First-principles data

Formula; Space group; System; Functional; Remark; Result
Nb3TeCl7; P-3m1; freestanding sheet, 2 layers thick; LDA; -; ionization potential 5.48 eV
Bi2STeI2; -; bromine dopant on an iodine site (site 2 of 2) in a sheet, sublattice concentration 1/12; SCAN; doubtful; conduction band minimum below the vacuum level 4.83 eV
GaBNP; P3m1; (11-20) surface, 7.9 Å film; r2SCAN+D4; -; conduction band minimum below the vacuum level 3.81 eV
Pd5Sc4Ca (110); P4/mmm; film thickness 7.0 Å; LDA; -; WF 3.24 eV
TlSr; -; (110) slab, thickness of about 8 Å, with substitution of the outermost Sr by Ba; WC; doubtful; mean density of states in a window of roughly ±0.2 eV centred on EF 0.530 states/eV per atom
Hf4S5Te3; Pm; Sb substituting for Te (site 3 of 3), 1 in 6; rev-vdW-DF2; doubtful: it includes the strain energy of another functional's geometry; energy of substitution 1.45 eV
zirconium vanadate; Pa-3; iridium dopant on a zirconium site, sublattice concentration 1/4; r2SCAN+D3(BJ); -; energy of substitution 9.51 eV
In2Y6NO; Fm-3m; -; HSE06; -; bulk modulus 89 GPa